We ran r2SCAN and HSE06 on the barium palladium chromium oxide BaPdCr2O8 (space group P-3, #147) and found that its ε∞ is 4.51, its ε0 − ε∞ is 4.99, its index of refraction (n) is 2.12, its birefringence δ is 0.183, its optical reflectivity at photon energies below Eg is 0.130 and its electronic polarizability αe is 23.0 Å³ per formula unit. When the strontium palladium oxide SrPdO3 (space group Cmcm, #63) (at 300 K) is calculated with r2SCAN, the a-axis phonon thermal conductivity κph is 40 W m⁻¹ K⁻¹, the LTC along the b-axis is 14 W m⁻¹ K⁻¹ and the lattice thermal conductivity along the c axis is 21 W m⁻¹ K⁻¹.